| formula | space group | case | functional | remark | result |
|---|---|---|---|---|---|
| reaction Al(C2H5)(Cp)* → Al(Cp)* + C2H5* on Al-terminated NiAl(100) | - | - | rev-vdW-DF2 | this method missed its lab check; an adsorbate's ring lies on the surface, and has nearly left its metal | activation barrier from the adsorbed reactant 0.61 eV |
| hydroxylated hexagonal La2O3(0001), with 10.0 OH per nm² | - | surface O atom (bonded to H and 2 La, and to Ti of the adsorbate; 0.1 Å above the adsorbate-free surface's top heavy atom) beside the adsorbed product of the step O-Ti(NMe2)3* + H2O → O-Ti(NMe2)2(OH)* + HNMe2 (earlier: Ti(NMe2)4 binds at O-H and loses NMe2 as HNMe2), coverage 0.83 per nm² | r2SCAN+rVV10 | one of several forms of this termination; the surface is metastable, as it has a lower form; the product may have lower forms | bond length O-H 0.96 Å; shortest bond length O-La 2.55 Å; longest bond length O-La 2.64 Å; bond length O-Ti (to the adsorbate) 2.11 Å |
| nitrogen on the oxygen site with added hydrogen near the interface of a-Al2O3 on a-InGa3Zn2O8 | - | 0.2 Å into the a-InGa3Zn2O8 from interface 1 | HISS | one site in one model; includes a wider rearrangement of the stack; an unsure charge correction; the passivant doesn't stay bonded at the defect; its depth differs with its charge; not checked against measurements | binding energy (positive if bound) relative to a free H atom (Fermi level at mid-gap of amorphous InGa3Zn2O8) 4.76 eV |
| EtSH adsorbed on hydroxylated α-Al2O3(1-102), with 4.1 terminal OH and 4.1 bridging OH per nm² | - | coverage 0.82 per nm², reacted: split into C2H5S (on Al) and H (on O), 1 S-H bond opened | ωB97M-V//r2SCAN+rVV10 | not checked against measurements; other products may be lower | reactive adsorption energy from the gas (negative if exothermic) -1.15 eV |
| ordered Hf0.5Zr0.5O2 | Pc, monoclinic | lanthanum incorporated on the zirconium sublattice complexed with tungsten incorporated on the hafnium sublattice, polar orthorhombic phase, Hf and Zr in alternate (001) planes, charge +1, atom: O with 1 W at 1.88 Å, 1 Zr at 2.19 Å and 1 La at 2.28 Å, 1.9 Å from the defect | PBEsol ΔSCF on r2SCAN geometries | such values missed their lab check | core-level O 1s binding-energy shift (relative to the same site in the perfect crystal) 0.62 eV; core-level O 1s binding-energy shift (relative to the mean over O's sites in the perfect crystal) 0.40 eV |
| alpha-gallium(III) nitride | - | niobium incorporated on the gallium sublattice, charge 0, spin 1, about C3v symmetry, nucleus: Nb with 4 N at 2.06 to 2.16 Å, part of the defect and with the most spin | HSE | transition-metal guests' couplings missed their lab check; much of the isotropic part may be the PAW potential's error; the PAW potential put a test molecule's isotropic part far off; the orbital term is left out, and may be large | isotropic ⁹³Nb hyperfine coupling a -187 MHz |
| amorphous indium zinc oxide with an atomic In:Zn ratio of 1:3 | - | Zn atom (bonded to 3 O; to 4 O without the defect; 2.61 Å from the defect) at an O vacancy holding one H (charge +1; as H on metal; the missing O was bonded to 3 In and 1 Zn; nearest metals In at 2.0 Å, In at 2.3 Å, Zn at 2.6 Å, In at 2.7 Å and In at 3.6 Å) | LAK on r2SCAN geometries | such values missed their lab check; a learned potential made the glass | quadrupole coupling C_Q of ⁶⁷Zn 38.5 MHz |
| interstitial O near the interface of HfO2 on GaN(0001) | - | 0.3 Å into the GaN from interface 1, the Ga face, (0001), of GaN against HfO2, bonded to 1 Ga + 1 N at charge 0, bonded to 1 Ga + 2 Hf at charge -2 | r²SCAN | one site in one model; the defect moves or rebonds away from this site; its depth differs with its charge; the same calculation in HSE06 missed its lab check | effective correlation energy U (charge -1) -0.87 eV |
| NbN (niobium mononitride) | P-6m2, hexagonal | migration of the carbon interstitial, resting configuration: C on an N site, N pushed out, highest-energy saddle for in-plane (001) diffusion, C–N coordination 2 | r²SCAN | - | shortest C-N distance 1.57 Å; distance of C from the nearest ideal N site 1.62 Å; length of C's hop 2.16 Å |
| amorphous multicomponent oxide with In, Ga and Zn cations in a mole ratio of 1:3:6 | - | O atom (bonded to 1 In, 1 Ga and 2 Zn; 3.54 Å from the defect) at interstitial H (charge -1; as a hydroxyl; nearest metals Ga at 2.5 Å, Zn at 2.5 Å, In at 3.0 Å, In at 3.0 Å and Ga at 3.0 Å) | LAK on r2SCAN geometries | such values missed their lab check; a learned potential made the glass; it may ionize in a larger cell; metals trap two of the electrons, and in HSE06 such forms are almost never as stable as charge +1; the sign means little, as η is near 1 | quadrupole coupling C_Q of ¹⁷O 4.28 MHz |
| step Al(N,N'-dimethylacetamidinate)(C2H5)* → Al(C2H5)* + N,N'-dimethylacetamidinate* on Al-terminated Ni2Al3(10-11) | - | Me-amd: N,N'-dimethylacetamidinate | RPBE//rev-vdW-DF2 | this method puts whole depositions too far uphill | reaction energy (each species adsorbed separately) -0.53 eV |
| TiB2 (titanium diboride) | P6/mmm, hexagonal | solute In atoms, chemical-potential range limited by precipitation of the pure elements or by vacancies forming spontaneously, without other compounds as competing phases | PBEsol on r2SCAN geometries | not checked against measurements; may not be converged with the cell's size; this route is in doubt | equilibrium activation energy of diffusion as an interstitial, from its most stable site (Ti-rich) 10.06 eV; equilibrium activation energy of diffusion as an interstitial, from its most stable site (B-rich) 13.40 eV |
| amorphous In-Ga-Zn oxide (In:Ga:Zn = 1:2:1) | - | O atom (bonded to 1 Ga and 2 Zn; 3.48 Å from the defect) at interstitial H (charge -1; as H on metal; nearest metals Zn at 1.6 Å, Ga at 1.8 Å, Ga at 2.6 Å, Ga at 3.2 Å and In at 3.2 Å) | r²SCAN | not checked against measurements; a learned potential made the glass; usually not the lowest form at this charge; includes a lasting rearrangement of the glass; without the cell's charged background, about 0.2 eV higher per unit of positive charge; with the core hole its sign may differ | initial-state O 1s binding-energy shift (relative to its element's mean in the defect-free film) -0.95 eV; initial-state O 1s binding-energy shift (relative to the same atom without the defect) -0.52 eV |
| HfN (hafnium mononitride) | Fm-3m, cubic | solute Mg atoms, chemical-potential range limited by precipitation of the pure elements or by vacancies forming spontaneously, without other compounds as competing phases | RPBE on r2SCAN geometries | not checked against measurements | equilibrium activation energy of diffusion as an interstitial, from its most stable site (Hf-rich) 10.86 eV; equilibrium activation energy of diffusion as an interstitial, from its most stable site (N-rich) 11.62 eV |
| hexagonal germanium oxide | - | magnesium incorporated on the germanium sublattice, overall spin moment 1 μB when the defect charge is -1, 0 μB when it is -2 | HSE | - | transition level above valence band (-1/-2) 2.86 eV; transition level below conduction band (-1/-2) 2.72 eV |
| Co (cobalt metal) | P6_3/mmc, hexagonal | P at a vacancy trap site, FM, P coordinated by 12 Co | RPBE | not checked against measurements | binding energy of interstitial P to the vacancy (positive if they attract, without zero-point energy) 4.12 eV; binding energy of interstitial P to the vacancy (positive if they attract, with zero-point energy) 4.17 eV |
| gaseous Ru(cod)(CO)2 | - | name: dicarbonyl(1,5-cyclooctadiene)ruthenium | binary-encounter-Bethe (BEB) theory on G0W0 levels//ωB97X-D3(BJ) | not checked against measurements | peak total electron-impact ionization cross section 35.0 Å²; electron energy at the peak of the ionization cross section 74 eV |
| amorphous ZrO2 on amorphous Al2O3 | - | O atom (bonded to 3 Al at 1.73 to 1.87 Å; 2.7 Å from the defect's centre; 5.7 Å into the amorphous Al2O3 from the interface) at an O vacancy (charge 0; 4.2 Å into the amorphous Al2O3 from the interface) in a stack | HSE | one small model of the interface | intrinsic-atomic-orbital (IAO) charge of O (ground state) -0.91 e |
| the reaction Cu(hfac)(cod)* → Cu(CF3C(O)CC(CF3)O)(cod)* + H* on Al-terminated θ-CuAl2(001) precovered with 3.8 C2H5 per nm² | - | 1.83 nm² cell, cod: 1,5-cyclooctadiene, hfac: hexafluoroacetylacetonate | harmonic transition-state theory on RPBE//rev-vdW-DF2 | the layer rearranges into a higher form than its reference, and a lower one may exist; an adsorbed state may be short-lived; it may split as it lands; the surface itself rearranges; may be too fast, as any rise to the separated fragments isn't counted; the reactant is unbound in this method, so this means little | log10 of the forward rate constant in s⁻¹ (200 °C) -12.3; log10 of the forward rate constant in s⁻¹ (300 °C) -7.8; log10 of the forward rate constant in s⁻¹ (400 °C) -4.7 |
| SiO2 | P42/mnm | rutile-type structure, in tension along [001], other stresses relaxed | r²SCAN | this method missed its lab check; in r2SCAN an instability sets in before the peak | ideal tensile strength (first peak of the true stress) 66.7 GPa; ratio of the ideal strength to the Young's modulus 0.103 |
| 3C-carborundum | - | sulfur incorporated on the carbon sublattice, charge state +1, 1 unpaired electron, free-carrier scattering neglected, defect concentration 1 × 10²⁰ cm⁻³ | HSE06 (partly with r2SCAN force constants) + T-matrix and Boltzmann transport | the same calculation in r2SCAN missed its lab check on dopants that give free carriers; the defect's scattering is probably a little low; leaves out scattering by the defect's spin or reorientation; may not be converged in the phonon mesh | lattice thermal conductivity at 300 K (with only the defect's force-constant change) 362 W/(m K) |
| amorphous InGaZnO4 with 6.9 OH/nm² | - | band of the antisymmetric Si-Cl stretch of Cl bonded to Si (3 modes per cell) at the reacting site before the step O-H* + O-Si(SiCl3)Cl2* → (O)2Si(SiCl3)Cl* + HCl (earlier: Si2Cl6 binds at O-H and loses Cl as HCl; SiCl3 = trichlorosilyl), A_cell = 1.2 nm² | r2SCAN+rVV10 | such values missed their lab check in r2SCAN+rVV10; one small patch, and a learned potential made the glass | harmonic wavenumber of the band's lowest mode 548 cm-1; harmonic wavenumber of the band's highest mode 579 cm-1; harmonic wavenumber (as seen by a field normal to the surface) 572 cm-1; harmonic wavenumber (as seen by a field parallel to the surface) 567 cm-1 |
| amorphous multicomponent oxide with In, Ga and Zn cations in a mole ratio of 4:2:3 | - | O atom (bonded to 2 Ga and 1 Zn; 2.67 Å from the defect) at an O vacancy with one H 2.8 Å away (charge -1; as H on metal; the missing O was bonded to 3 In; the metals nearest to the vacant site are In at 1.9 Å, In at 2.0 Å, In at 2.5 Å, In at 3.1 Å and In at 3.2 Å) | HSE06 on r2SCAN geometries | such values missed their lab check; a learned potential made the glass; metals trap two of the electrons, and in HSE06 such forms are almost never as stable as charge +1 | quadrupole coupling C_Q of ¹⁷O 5.75 MHz |
| antiparallel bilayer of GaSe-type AlS on GaS in AbbA AccA stacking | - | site letters run upward, cations lowercase and anions uppercase, layers constrained to equal in-plane lattice constants | HSE06-D3(BJ) on r2SCAN+rVV10 geometries | not checked against measurements | electrostatic potential step (vacuum above minus below) 4.4 mV |